Computed values

LDA predicts that tetragonal FeGaNi2 in P4/mmm, tetragonal has a total magnetic moment per atom of 0.7 μB per atom. As measured, FeGaNi2 (orthorhombic martensite) has a saturation moment per atom of 0.792 μB (5 K). GGA-PBEsol predicts that tetragonal CoHfInTi in P4mm, tetragonal (uniaxial [110] strain of +1%) has a total magnetic moment per atom of 0.0 μB per atom. LDA gives tetragonal CoInMn2N in P4/mmm, tetragonal a total magnetic moment per atom of 0.5 μB per atom. GGA-PBEsol predicts that rhombohedral FeHgLa2O6 in R-3, rhombohedral (cell parameters taken from La2FeZnO6) has a total magnetic moment per atom of 0.2 μB per atom. GGA-PBEsol predicts that orthorhombic CoFe5 in Amm2, orthorhombic (remark: doubtful) has a total magnetic moment per atom of 0.1 μB per atom. HSE predicts that tetragonal Co2Pt5Zr in I4/mmm, tetragonal (spins antiparallel between neighbouring (100) planes) has a total magnetic moment per atom of 0.0 μB per atom. HISS predicts that monoclinic As3PRh4V4 in Pm, monoclinic (cell parameters taken from Nb4Rh4As3P) has a total magnetic moment per atom of 0.9 μB per atom. LDA gives cubic Mn3Ga in Fm-3m a total magnetic moment per atom of 0.0 μB per atom. In experiments on Mn3Ga (cubic D0_3, Fm-3m), the saturation moment per atom is 0.133 μB (film, 300 K, on V-buffered MgO, possible atomic disorder). HSE predicts that tetragonal CuFe2InTe4 in I-42m, tetragonal has a total magnetic moment per atom of 0.0 μB per atom. r2SCAN+D3(BJ) predicts that triclinic HfSe2Te6TiV2 in P1, triclinic has a total magnetic moment per atom of 0.2 μB per atom. HSE gives trigonal Ag2Se6TiV2 in P-31m, trigonal a total magnetic moment per atom of 0.4 μB per atom. LDA gives monoclinic Co2Fe5 in C2/m, monoclinic a total magnetic moment per atom of 2.2 μB per atom. r²SCAN gives CaMnO3 in Pm-3m (remark: not the ground state) a total magnetic moment per atom of 0.6 μB per atom. SCAN gives Mn2RuGa in P4/mmm (at 4 GPa) a total magnetic moment per atom of 0.0 μB per atom. Measurements on Mn2RuGa (C1b, F-43m) find a saturation moment per atom of 0.1 μB (cubic film). r²SCAN gives MnRuSi in Cm (remark: doubtful) a total magnetic moment per atom of 0.0 μB per atom. r²SCAN predicts that trigonal MgNdNi2P2 in P-3m1, trigonal (remark: doubtful: it relaxed to a cell whose proportions differ from the given one's by over 8%) has a total magnetic moment per atom of 0.5 μB per atom. r²SCAN gives orthorhombic AlCoMoRu in Pmmm, orthorhombic a total magnetic moment per atom of 0.4 μB per atom. r2SCAN+rVV10 gives tetragonal CeCoSi in P4/nmm, tetragonal (uniaxial [001] strain of +1.5%) a total magnetic moment per atom of 0.4 μB per atom. HSE predicts that tetragonal AgAl5Co4 in P4/mmm, tetragonal has a total magnetic moment per atom of 0.3 μB per atom. PBEsol+SOC predicts that trigonal HfS6VZr in P312, trigonal has a total magnetic moment per atom of 0.1 μB per atom. HSEsol predicts that trigonal ReS4Se2Ta2 in P3m1, trigonal has a total magnetic moment per atom of 0.2 μB per atom. LDA predicts that orthorhombic Cr2O5Sr2 in Pmmm, orthorhombic has a total magnetic moment per atom of 0.5 μB per atom. HSE12s predicts that rhombohedral AmF2O2Rb in R-3m, rhombohedral ((11-20) biaxial strain, ε = +2.25%) has a total magnetic moment per atom of 0.7 μB per atom. MVS predicts that L12 Fe3Ga in Pm-3m, cubic has a total magnetic moment per atom of 1.8 μB per atom. PBEsol+SOC gives tetragonal FeMnNbSc in P4_2/mmc, tetragonal ((001) biaxial strain, ε = +4.5%) a total magnetic moment per atom of 0.2 μB per atom. HSE12s predicts that tetragonal CoCrPt2 in P4/mmm, tetragonal ((001) biaxial strain, ε = +3%) (remark: doubtful: it relaxed to a cell whose proportions differ from the given one's by over 8%) has a total magnetic moment per atom of 1.6 μB per atom. mBEEF gives orthorhombic B2Fe5 in Cmmm, orthorhombic a total magnetic moment per atom of 1.6 μB per atom. HSE12s predicts that orthorhombic CaCoIrLa in Amm2, orthorhombic has a total magnetic moment per atom of 0.5 μB per atom. r²SCAN predicts that trigonal Cl6CuRb2V in P-3m1, trigonal (remark: doubtful) has a total magnetic moment per atom of 0.2 μB per atom. GGA-PBEsol predicts that hexagonal Ge3V5 in P6_3/mcm, hexagonal ((0001) biaxial strain, ε = +3%) has a total magnetic moment per atom of 0.2 μB per atom. optB88-vdW gives tetragonal Co6MgScTi4 in I4/mmm, tetragonal a total magnetic moment per atom of 0.2 μB per atom. HSE gives L12 CrPd3 a total magnetic moment per atom of 0.2 μB per atom.